First-principles data

Calculations on Ga on Hf's site next to W on Hf's site in HfZrO4 [Pc] (polar orthorhombic phase, Hf and Zr in alternate (001) planes, charge 0, spin 1/2, about C1 symmetry) with r2SCAN on HSE06 geometries yield a net spin on all the Ga atoms of 0.00 electrons, a net spin on all the Hf atoms of 0.01 electrons, a net spin on all the O atoms of 0.21 electrons, a net spin on all the W atoms of 0.73 electrons and a net spin on all the Zr atoms of 0.04 electrons.
With PBEsol on HSE06 geometries, we obtain for the Va_Ga–Mn_Ga pair in gallium(III) nitride (GaN) (charge state -2, total spin 3/2, point group approx. Cs) (remark: may be spin-contaminated) a net spin on all the Ga atoms of 0.14 electrons, a net spin on all the Mn atoms of 2.75 electrons and a net spin on all the N atoms of 0.11 electrons.
Calculations on the Hᵢ–Ga_Ti pair in rutile titania [#136] (spin-1/2 center with charge -1 and roughly C1 symmetry) with HSE06 hybrid DFT yield a net spin on all the Ga atoms of 0.00 electrons, a net spin on all the H atoms of 0.00 electrons, a net spin on all the O atoms of 0.05 electrons and a net spin on all the Ti atoms of 0.95 electrons.
Calculations on Hf on In's site next to Zn on Ga's site in InGaZnO4 [P2/m] (Ga and Zn ordered in rows, charge +1, spin 1/2, on the In site with 6 O at a mean 2.19 Å, about Cs symmetry) with PBEsol on HSE06 geometries (remark: not a gapped ground state in this method) yield a net spin on all the Ga atoms of -0.01 electrons, a net spin on all the Hf atoms of 0.00 electrons, a net spin on all the In atoms of 0.00 electrons, a net spin on all the O atoms of 0.91 electrons and a net spin on all the Zn atoms of 0.10 electrons.
Calculations on the Sc_Zr–Ga_Zr pair in monoclinic zirconium dioxide [#14] (spin-1/2 center with charge -1 and roughly C1 symmetry) with DD-PBE0 on HSE06 geometries (remark: this charge is never the stable one) yield a net spin on all the Ga atoms of -0.01 electrons, a net spin on all the O atoms of 1.03 electrons, a net spin on all the Sc atoms of -0.01 electrons and a net spin on all the Zr atoms of -0.02 electrons.
With DD-PBE0 on HSE06 geometries, we obtain for Ga_P in gallium(III) phosphide (GaP) (0 charge state, spin-1, near-C_3v symmetry) (remark: the ground state is unsure) a net spin on all the Ga atoms of 1.26 electrons and a net spin on all the P atoms of 0.73 electrons.
With r2SCAN on HSE06 geometries, we obtain for Ir_Ga in beta-gallium(III) oxide (S = 1/2 center of charge +1 and roughly Cs symmetry, on the Ga site coordinated by 6 O at 2.00 Å on average) a net spin on all the Ga atoms of 0.01 electrons, a net spin on all the Ir atoms of 0.66 electrons and a net spin on all the O atoms of 0.33 electrons.
With DD-PBE0 on HSE06 geometries, we obtain for Ga_Ge in argutite (germania) (charge state 0, total spin 1/2, point group approx. Cs) a net spin on all the Ga atoms of -0.01 electrons, a net spin on all the Ge atoms of -0.02 electrons and a net spin on all the O atoms of 1.03 electrons.